Crystal	Case	Theory	Remark	E$_B$(N 1s) (adsorbate-free surface E$_{vac}$ = 0, calibrated to one experimental line) [eV]	Nitrogen 1s core-electron binding energy shift (ΔCEBE) from the same level in the substrate [eV]
bare β-Si3N4(0001)	N atom (bonded to 2 C and Ta, and to Si of the surface; one of 2 alike) of intact adsorbed Ta(NtBu)(NEt2)3, coverage 0.67 per nm²	PBEsol ΔSCF on r2SCAN+rVV10 geometries	its lab check passed, but had no case like this; the surface is metastable, as it has a lower form	404.96	2.15